According to PBEsol, tetragonal F2Mg (+2% uniaxial strain along [001], other dimensions held) has a hole effective mass (harmonic mean over directions) of 3.008 m_0, an E_strain of 1.957 meV atom⁻¹ and a uniaxial stress σ (positive in tension) of 3.721 GPa.
At the r2SCAN level, BN (F-43m) (at 2 GPa) shows an electron effective mass of 0.38 m_0.